Simulation summary

We ran DFT (LDA) on a Sc$_3$NiAl$_5$(10$\bar{1}$0) slab in P$\bar{6}$2m, No. 189 (17.3-Å-thick slab) (remark: doubtful: it includes the strain energy of another functional's geometry) and found that its E$_{surf}$ is 1.74 J/m2.
When a (001) film of ScPdIn$_2$ (thickness t ≈ 11 Å (ordered-cell indices), Mg substitution at the outermost In sites) is calculated with BEEF-vdW, the WF is 3.55 eV.
When K$_4$Ag$_3$AuC$_8$ in Fmmm, No. 69 is calculated with hybrid DFT (HSE06), the effective mass of electrons is 0.46 m₀.
We ran hybrid DFT (HSE06) on the (10-10) surface of ZnRhF6 in R-3 (4.3 Å film) and found that its largest single-site spin moment (m$_{max}$) is 0.693 μB.
When Br$_{S}$ (2-fold site) in SbAsS$_3$ in Pnma, No. 62 (1-in-24 replacement) is calculated with HSE06+D3(BJ), the calculated largest energy gap near the Fermi level is 1.163 eV and the calculated energy gap between occupied and unoccupied states is 0.000 eV. In experiments on SbAsS3 (amorphous), the optical gap is 1.87 eV (film, 298 K, indirect allowed Tauc fit, after 532 nm laser illumination, optical transmission).
When In$_{Cu}$ in Bi$_2$CuO$_4$ in I4/mmm, No. 139 (1-in-5 replacement) is calculated with r2SCAN+D3(BJ)-ATM, the substitution energy E$_{sub}$ is -1.08 eV.
When a Cd$_3$Se$_2$Te(010) slab in Cc, No. 9 (11.4-Å-thick slab) is calculated with DFT (r2SCAN), the E$_{vac}$ − E$_{VBM}$ is 5.78 eV.
When HfNb$_2$TiO$_8$ in Cmm2, No. 35 is calculated with DFT (r2SCAN), the cell parameter a is 6.733 Å, the unit-cell parameter b is 6.759 Å, the c-axis lattice parameter is 6.205 Å, the density ρ is 6.353 g/cm3, the mean nearest-neighbour distance is 2.017 Å and the shortest interatomic distance is 1.997 Å.
When LiAg$_3$Cl$_4$ in I$\bar{4}$2m, No. 121 is calculated with MACE-MPA-0+D3(BJ) (machine-learned potential) (remark: without LO-TO splitting), the highest Γ-point phonon frequency is 350 1/cm.
We ran DFT (PBEsol) on Hf$_2$Zr$_2$Al$_3$ in Cmmm, No. 65 and found that its DOS near E$_F$ (about ±0.4 eV) is 0.568 states/eV per atom.
We ran DFT (PBEsol) on a (110) film of Co$_3$Pt$_2$Al (~8 Å slab cut parallel to the {110} planes of the tetragonal parent structure) and found that its WF is 5.06 eV.
We ran DFT (r2SCAN) on Bi$_{Ge}$ in Mg$_3$CuAl$_3$Ge$_2$ in P31m, No. 157 (1-in-6 replacement) and found that its cell parameter a is 6.772 Å, its c-axis lattice parameter is 4.052 Å, its average bond length at the dopant site (9 nearest neighbors) is 2.954 Å and its atomic volume change ΔΩ/Ω$_0$ is 3.799 %.
When a Ti$_2$Fe(001) slab in I4/mmm, No. 139 (9.4-Å-thick slab) is calculated with DFT (r2SCAN) (remark: doubtful), the magnetic moment is 0.01 μB per atom.
We ran hybrid DFT (HSE06) on a Cu$_2$HgGeSSe$_3$(010) slab in Cm, No. 8 (16.1-Å-thick slab) and found that its EA is 4.82 eV.
We ran optPBE-vdW on the (100) surface of PdAu2Zn6 in C2/m (16.7 Å film) and found that its WF is 4.46 eV.
We ran DFT (PBEsol) on a Ta$_4$AuSiC$_2$(11$\bar{2}$0) slab in P$\bar{6}$m2, No. 187 (7.9-Å-thick slab) and found that its DOS near E$_F$ (about ±0.2 eV) is 0.507 states/eV per atom.
When a Ni$_3$CuSn$_3$(010) slab in Cm, No. 8 (4.0-Å-thick slab) is calculated with DFT (r2SCAN), the mean nearest-neighbour distance is 2.440 Å, the z$_{max}$ − z$_{min}$ of the slab's atomic positions is 2.434 Å and the shortest interatomic distance is 2.368 Å.
We ran r2SCAN+SOC on a Ti$_3$Ir(110) slab in Fm$\bar{3}$m, No. 225 (11.0-Å-thick slab) and found that its E$_{surf}$ is 2.15 J/m2.
We ran DFT (PBEsol) on a HgTl(110) slab in Pm$\bar{3}$m, No. 221 (10.6-Å-thick slab) (remark: doubtful) and found that its DOS near E$_F$ (about ±0.2 eV) is 0.470 states/eV per atom.
We ran TASK on ordered Cd$_{0.8}$Hg$_{0.2}$S in Imm2, No. 44 and found that its effective mass of electrons is 0.19 m₀.
When Ga$_{Zn}$ (site 2 of 2) in BeZn$_3$O$_4$ in Pmn2$_1$, No. 31 (1-in-12 replacement) is calculated with hybrid DFT (HSE06) (remark: doubtful: it includes the strain energy of another functional's geometry), the substitution energy E$_{sub}$ is 0.74 eV.
When Se$_{P}$ in Y$_8$As$_4$P$_3$S in R$\bar{3}$m, No. 166 (1-in-6 replacement) is calculated with DFT (r2SCAN), the substitution energy E$_{sub}$ is -0.66 eV.
When a CaNi$_2$P$_4$(100) slab in Fddd, No. 70 (5.1-Å-thick slab) is calculated with DFT (r2SCAN), the E$_{surf}$ is 0.85 J/m2.
We ran DFT (PBEsol) on the (11-20) surface of NaAcTe2 in R-3m (9.4 Å film) and found that its EA is 2.86 eV.
When a sheet of TiSnSe$_4$ in P2/c, No. 13 (layer count 1) is calculated with r2SCAN+D3(BJ), the cleaving energy is 0.34 J/m2.
When neutral Al$_{P}$ in Al$_6$PAsSb$_4$ in P1, No. 1 (48-atom supercell) is calculated with hybrid DFT (HSE06), the calculated largest energy gap near the Fermi level is 0.837 eV.
We ran DFT (PBEsol) on neutral Ca$_{Fe}$ in CaFeO$_2$Cl in C2/m, No. 12 (30-atom supercell) (remark: not the ground state) and found that its DOS near E$_F$ (about ±0.4 eV) is 0.332 states/eV per atom, its spin polarization near E$_F$ is -48.25 %, its net spin magnetisation per cell is 18.01 μB and its largest single-site spin moment (m$_{max}$) is 3.353 μB.
We ran DFT (LDA) on the (001) surface of IrAl3 in Cmcm (12.7 Å film) and found that its WF is 4.14 eV.
We ran DFT (r2SCAN) on Mg substituting for Mn in PtMn in P4/mmm (1 in 16) and found that its cell parameter a is 2.857 Å, its c-axis lattice parameter is 3.635 Å, its average bond length at the dopant site (12 nearest neighbors) is 2.777 Å and its atomic volume change ΔΩ/Ω$_0$ is 0.368 %.
We ran DFT (PBEsol) on Ga substituting for Hg in NiHgF6 in R-3 (1 in 4) and found that its substitution energy E$_{sub}$ is -4.16 eV.
We ran hybrid DFT (HSE06) on neutral V$_{P}$ in BaScP$_2$O$_8$ in P$\bar{3}$m1, No. 164 (36-atom supercell, referenced to the pure elements) (remark: doubtful: it includes the strain energy of another functional's geometry) and found that its E$_f$ is 13.67 eV.
We ran hybrid DFT (HSE06) on a Mg$_2$Si$_3$O$_8$(110) slab in C2/m, No. 12 (14.2-Å-thick slab) and found that its E$_{vac}$ − E$_{VBM}$ is 8.48 eV.